Simulation summary

Crystal; System; Functional; Remark; a_iso(¹¹⁵In) [MHz]; Principal ¹¹⁵In hyperfine coupling constant of least magnitude [MHz]; Intermediate-magnitude principal value of the ¹¹⁵In hyperfine tensor [MHz]; Principal ¹¹⁵In hyperfine coupling constant of greatest magnitude [MHz]
melt-quenched amorphous InGaZnO4 (quench rate 270 K/ps); "In atom (neighbours O at 2.07, 2.13, 2.16, 2.21, 2.33 and 2.34 Å; nearest metal In at 3.03 Å; 5.02 Å from the defect) at an O vacancy holding one H (charge 0; as H on metal; the missing O was bonded to 1 In, 1 Ga and 2 Zn; nearest metals Ga at 1.8 Å, Zn at 1.9 Å, Zn at 2.2 Å, In at 2.4 Å and Zn at 3.4 Å)"; LAK on r²SCAN geometries; "not checked against measurements; a learned potential made the glass; it may ionize in a larger cell; the isotropic part lacks core polarization; this form is never the stable one in HSE06"; 60.0; 59.3; 59.4; 61.4